the gas-phase dissociation tBuNHNH2 → NHtBu + NH2, parent molecule: tert-butylhydrazine by CCSD(T)//ωB97X-D3(BJ) (remark: not checked against measurements) -> bond dissociation energy (BDE) at 0 K 2.68 eV
gas-phase dissociation SiMe(NMe2)3 → Si(NMe2)3 + CH3 by r2SCAN-D4//ωB97X-D3(BJ) (remark: not checked against measurements) -> bond dissociation energy (BDE) at 0 K 3.56 eV
PH(SiH$_3$) → P(SiH$_3$) + H (gas phase) by B2GP-PLYP-D3(BJ)//ωB97X-D3(BJ) (remark: not checked against measurements) -> bond dissociation energy (BDE) at 0 K 3.17 eV
gas-phase dissociation InMe(SH) → InMe + SH by B2GP-PLYP-D3(BJ)//ωB97X-D3(BJ) (remark: not checked against measurements) -> bond dissociation energy (BDE) at 0 K 1.79 eV
gas-phase dissociation SiEtCl2 → SiEtCl + Cl by r2SCAN-D4//ωB97X-D3(BJ) (remark: not checked against measurements) -> bond dissociation energy (BDE) at 0 K 3.71 eV
gas-phase dissociation Se(vinyl)Cl → SeCl + C2H3 by PBE0-D3(BJ)//ωB97X-D3(BJ) (remark: not checked against measurements) -> bond dissociation energy (BDE) at 0 K 3.02 eV
Fe + PF$_3$ dissociation channel of the isolated Fe(PF$_3$) molecule by ωB97M-V//ωB97X-D3(BJ) (remark: not checked against measurements; a ground state's spin is unsure) -> bond dissociation energy (BDE) at 0 K -0.23 eV
SiH$_2$I → SiHI + H (gas phase) by PBE0-D3(BJ)//ωB97X-D3(BJ) (remark: not checked against measurements) -> bond dissociation energy (BDE) at 0 K 2.57 eV
gas-phase dissociation SiMe2(SiH3) → SiMe2 + SiH3 by B2GP-PLYP-D3(BJ)//ωB97X-D3(BJ) (remark: not checked against measurements) -> bond dissociation energy (BDE) at 0 K 2.32 eV
gas-phase dissociation SiH2(OSiMe3) → SiH2 + OSiMe3 by CCSD(T)//ωB97X-D3(BJ) (remark: not checked against measurements) -> bond dissociation energy (BDE) at 0 K 4.54 eV
the gas-phase dissociation W(iPr)Cl5 → W(iPr)Cl4 + Cl by PBE0-D3(BJ)//ωB97X-D3(BJ) (remark: not checked against measurements) -> bond dissociation energy (BDE) at 0 K 1.96 eV
gas-phase dissociation ZrMe(OMe) → Zr(OMe) + CH3 by ωB97M-V//ωB97X-D3(BJ) (remark: not checked against measurements; a ground state's spin is unsure) -> bond dissociation energy (BDE) at 0 K 2.74 eV